LuAuGe in P63mc, uniaxially strained by +1.5% along [11-20] by PBEsol+D3(BJ) (remark: doubtful) => density of states within about 0.2 eV of the Fermi level 0.151 states/eV per atom
MgAgHgSn in F-43m by revPBE+D3(BJ) => density of states within about 0.2 eV of the Fermi level 0.481 states/eV per atom, mean Fermi velocity 10.33 10⁵ m/s
ZrMoCN in P3m1, uniaxially strained by +1.5% along [0001] by DFT-LDA => density of states within about 0.2 eV of the Fermi level 0.650 states/eV per atom, mean Fermi velocity 3.394 10⁵ m/s, energy relative to the unstrained cell 2.573 meV/atom, uniaxial stress, positive in tension 5.511 GPa
Fe4N in Pm-3m, +1% uniaxial strain along [001] by rSCAN => density of states within about 0.2 eV of the Fermi level 0.594 states/eV per atom, spin polarisation near the Fermi level -69.79 %, largest spin moment on one atom 3.045 μB; vs experimental value: unstrained Fe4N (Pm-3m): ordered moment 3 μB (for Fe, corner site, approximate)
Ru4Pd3 in R3, external pressure of 10 GPa by r²SCAN => density of states within about 0.2 eV of the Fermi level 1.183 states/eV per atom
ordered Zr0.5Ti0.5Ir2 in F-43m by r2SCAN+SOC => density of states within about 0.2 eV of the Fermi level 1.029 states/eV per atom
Ru5Pt3 in P-6m2 by optB88-vdW => density of states within about 0.2 eV of the Fermi level 1.123 states/eV per atom
Si7C in P-43m, (001)-plane biaxial strain: -4.5% by GGA-PBEsol => density of states within about 0.2 eV of the Fermi level 0.173 states/eV per atom, energy relative to the unstrained cell 45.56 meV/atom, mean in-plane stress, positive in tension -9.451 GPa